1. TaNbN2 (Pmma): MS-B86bl DOS near E_F (about ±0.2 eV) 0.183 states/eV per atom
2. In4SbAsBi2 (I-4): WC DOS near E_F (about ±0.2 eV) 0.033 states/eV per atom